Computed values

ordered MgS₀.₂Te₀.₂Se₀.₆ (space group Cm) was studied in DFT-r2SCAN, where its volume equals 26.7 Å³/atom. A neutral vacancy on the oxygen sublattice (site 1 of 6) in HfTi₂O₆ (space group P1) (36-atom cell) was studied in TASK, where its net spin moment of the cell equals 2 μB and its largest spin moment on one atom equals 0.779 μB. The (0001) surface of WCuAl (space group P3112) (10.6 Å film) was studied in r2SCAN+SOC, where its work function equals 4.55 eV. Within DFT-PBEsol, UGeTe (space group I4/mmm) is found to have an energy of formation of -0.45 eV/atom. The (0 1 0) facet of BaSrCrO₄ (space group P2₁/m) (5.8 Å film) was studied in DFT-PBEsol, where its electron affinity equals 2.36 eV. Within CAM-B3LYP, a neutral vacancy on the hydrogen sublattice (next to 6 H and 3 Lu) in trigonal lutetium(III) hydride (24-atom cell) (remark: doubtful: the moment doesn't fit the electron count, so bands are partly filled on this k-mesh) is found to have a calculated widest gap near the Fermi level of 0.236 eV, a calculated gap between filled and empty levels of 0.000 eV, a net spin moment of the cell of 0.750 μB and a largest spin moment on one atom of 0.116 μB. A silver-for-mercury substitution in stannite Cu₂HgGeS₄ (1 in 4) was studied in N12, where its calculated widest gap near the Fermi level equals 0.525 eV and its calculated gap between filled and empty levels equals 0.000 eV. In the lab, undoped Cu2HgGeS4 (high-temperature orthorhombic, Pmn21) shows a band gap of 1.6 eV. A neutral Ti vacancy in TiCuAl (space group P-6m2) (36-atom cell) was studied in DFT-r2SCAN, where its density of states within about 0.4 eV of the Fermi level equals 0.713 states/eV per atom. Within PBEsol+DMFT, NbS₂ (niobium(IV) sulfide) (space group P4₂/mnm) is found to have a largest lasting moment of a d shell in the paramagnet of 0.162 μB, a largest instantaneous moment of a d shell of 1.685 μB and a mass enhancement of the quasiparticles of 1.135. Neutral zirconium on the palladium site in Zr₄CoPd (space group P4/mcc) (24-atom cell) was studied in optPBE-vdW, where its density of states within about 0.4 eV of the Fermi level equals 1.233 states/eV per atom. Within r2SCAN+D3(BJ)-ATM, a neutral vacancy on the scandium sublattice (site 2 of 2) in ordered Sc₀.₄In₀.₆N (space group R3m) (30-atom cell, from the pure elements) is found to have a defect formation energy of 10.26 eV. A silver-for-tantalum substitution in B1 tantalum(IV) carbide (1 in 27) was studied in DFT-HSE06, where its density of states within about 0.4 eV of the Fermi level equals 0.230 states/eV per atom.